Simulation summary

Fe2Mn2Ni11Pd (No. 38), +2% isotropic strain within the (100) plane | PBEsol | longest Fe bond length in the first coordination shell 2.594 Å | strain along the (100) plane normal -2.321 %
Co3Fe5 (No. 12), +1.2% isotropic strain within the (001) plane | PBEsol | longest Fe bond length in the first coordination shell 2.457 Å | strain along the (001) plane normal -0.901 %
Co2Fe3Ni7 (No. 25), +3.6% isotropic strain within the (001) plane | PBEsol | longest Fe bond length in the first coordination shell 2.553 Å | strain along the (001) plane normal -4.225 %
Fe3CoPt4Ni4 (Pmm2), -1% uniaxial strain along [100] | PBE | longest Fe bond length in the first coordination shell 2.732 Å | mean ε_trans 0.374 %
Cu2FeSnS4 (copper iron tin sulfide) (No. 42), ε_[100] = +1%, uniaxial | PBEsol | longest Fe bond length in the first coordination shell 2.248 Å | mean ε_trans -0.338 %
CoFe2Ir3Pt2 (No. 25), -2% isotropic strain within the (010) plane | PBEsol | longest Fe bond length in the first coordination shell 2.728 Å | strain along the (010) plane normal 2.060 %
B4Co5Fe3 (No. 38) | PBE | longest Fe bond length in the first coordination shell 2.698 Å
Fe2Ni (No. 12), -0.5% isotropic strain within the (001) plane | PBEsol | longest Fe bond length in the first coordination shell 2.555 Å | strain along the (001) plane normal 0.544 %
FeRu (No. 65), at a pressure of 16 GPa | PBE | longest Fe bond length in the first coordination shell 2.976 Å | volume change -6.397 %
Cl4CrFe (No. 8), +1.2% isotropic strain within the (001) plane | rev-vdW-DF2 | longest Fe bond length in the first coordination shell 2.515 Å | strain along the (001) plane normal -0.866 %
Fe2O14P4Sr (No. 2), -3% isotropic strain within the (001) plane | PBEsol (remark: not the ground state) | longest Fe bond length in the first coordination shell 2.098 Å | strain along the (001) plane normal 2.797 %
CoFe3Ni7Pd (No. 25), +0.75% isotropic strain within the (001) plane | PBEsol | longest Fe bond length in the first coordination shell 2.585 Å | strain along the (001) plane normal -0.886 %